{"compound": "monoclinic AgAu₂F₈", "space_group": "P2₁/c", "method": "DFT-r2SCAN", "magnetic polarization J [T]": 0.073}
{"compound": "cubic CuZnZr₆", "space_group": "Pm3̄", "method": "DFT-r2SCAN", "magnetic polarization J [T]": 0.044, "spin polarization at E_F [%]": -1}
{"compound": "monoclinic FeRu₂(CO)₆Cl₆·2H₂O", "space_group": "P2₁/c", "method": "r²SCAN+U+rVV10", "magnetic polarization J [T]": 0.10}
{"compound": "monoclinic Ac₂IrMgO₆", "space_group": "P2₁/c", "method": "DFT-r2SCAN", "magnetic polarization J [T]": 0.090, "spin polarization at E_F [%]": -100}
{"compound": "monoclinic CaMg₄O₁₂V₃", "space_group": "Cc", "method": "r²SCAN+U", "magnetic polarization J [T]": 0.051}
{"compound": "Rb2LiTiBr6", "space_group": "C2/m", "method": "r²SCAN+U+rVV10", "magnetic polarization J [T]": 0.039}
{"compound": "Ba4InNb3O12", "space_group": "Im-3m", "method": "DFT-r2SCAN", "magnetic polarization J [T]": 0.083, "spin polarization at E_F [%]": 100}
{"compound": "tetragonal Au₃Pd₁₂Sb", "space_group": "P4/mmm", "method": "DFT-r2SCAN", "magnetic polarization J [T]": 0.050, "spin polarization at E_F [%]": -14}
{"compound": "Sc8Cu2Zn", "space_group": "C2/m", "method": "DFT-r2SCAN", "magnetic polarization J [T]": 0.070, "spin polarization at E_F [%]": 15}
{"compound": "monoclinic CrHg₂Se₆Ta₂", "space_group": "C2/m", "method": "r²SCAN+rVV10", "magnetic polarization J [T]": 0.083, "spin polarization at E_F [%]": -98}
{"compound": "monoclinic BaK₂NpS₄", "space_group": "P2/m", "method": "r²SCAN+rVV10", "magnetic polarization J [T]": 0.15}
{"compound": "monoclinic AcK₂O₄Sr", "space_group": "P2/m", "method": "DFT-r2SCAN", "magnetic polarization J [T]": 0.076, "spin polarization at E_F [%]": -96}